With rVV10, we obtain for CdSnSSe (Pmm2) (at 2 GPa) a mean atomic volume of 24.2 Å³/atom. Calculations on rhombohedral KBa2O6I (R-3) (uniaxial strain ∥ [11-20]: +1.6%, transverse dimensions constant) with HSE06 hybrid DFT yield a calculated direct gap E_g,dir of 5.084 eV, an E_strain of 1.039 meV/atom and a uniaxial stress (tension positive) of 1.613 GPa. Calculations on tetragonal Ba2TaO4 (I4/mmm) (ε_[001] = +0.8%, uniaxial) with HSE06 hybrid DFT yield a mean density of states in a window of roughly ±0.2 eV centred on E_F of 0.257 states/eV per atom, an E_strain of 0.486 meV/atom and a uniaxial stress (tension positive) of 1.346 GPa. Calculations on SnGeGa4Se8 (R3m) with MACE-MPA-0 (machine-learned potential) yield a formation enthalpy of -0.36 eV atom⁻¹. Calculations on tetragonal NOClF4 (I4cm) with PET-MAD-S 1.6+D3(BJ) (machine-learned potential) yield a mean atomic volume of 13.8 Å³/atom. Calculations on tetragonal ordered Hf0.75Ti0.25O2 (P-4m2) with r2SCAN meta-GGA yield an average electron effective mass of 1.41 m_e. Calculations on hexagonal ordered Si0.5Ge0.5 (P63mc) with MACE-MPA-0 (machine-learned potential) yield a bulk elastic modulus of 76 GPa. Calculations on tetragonal SrCu2GeS4 (I-42m) (same cell size and shape as CaCu2GeS4) with r2SCAN meta-GGA yield a strong-absorption edge at α = 10 × 10⁴ cm⁻¹ of 2.420 eV, a reflectance R at λ = 589 nm of 26.44 %, a real refractive index (589 nm) of 3.114, a k at 589 nm of 0.093, a real refractive index (193 nm) of 2.116 and a k at 193 nm of 1.312. Calculations on tetragonal Ti2FeAuCo2Al2 (P-4m2) (+1.5% (001) biaxial strain, out-of-plane dimension fixed) with DFT (PBEsol) yield a calculated band gap of 0.00 eV. With DFT (PBEsol), we obtain for Fe4NiGa2 (R-3m) (+0.75% biaxial strain in the (0001) plane) a mean atomic volume of 11.7 Å³/atom. With r2SCAN meta-GGA, we obtain for L10 NiFe (P4/mmm) a formation enthalpy of -0.10 eV atom⁻¹. Calculations on GaAsO4 (C2/m) with optB88-vdW yield a calculated direct gap E_g,dir of 1.448 eV.